1. BaGaBi2 (space group C2/c): r2SCAN+rVV10 bulk modulus B 33 GPa
2. SrLaIr (space group P2_1/m): r2SCAN bulk modulus B 40 GPa
3. Zr11VO24 (space group P1): r2SCAN bulk modulus B 203 GPa
4. W3NiB3 (space group Cmcm): r2SCAN bulk modulus B 352 GPa
5. Ba2ReO5 (space group Pnma): r2SCAN bulk modulus B 86 GPa
6. Tb2ZrSe5 (space group Pnma): r2SCAN bulk modulus B 77 GPa
7. Sc2ZnN (space group P6_3/mmc): r2SCAN bulk modulus B 106 GPa
8. Sr7Pb3N2 (space group Pmna): r2SCAN bulk modulus B 39 GPa
9. UTi3Tc4 (space group Pmmm): r2SCAN bulk modulus B 204 GPa
10. BaSrMgP2 (space group Cmc2_1): r2SCAN+rVV10 bulk modulus B 45 GPa
11. LaRhGa4 (space group Pmma): r2SCAN+rVV10 bulk modulus B 97 GPa
12. Ba2CrVO6 (space group P6_3/mmc): r2SCAN+U bulk modulus B 146 GPa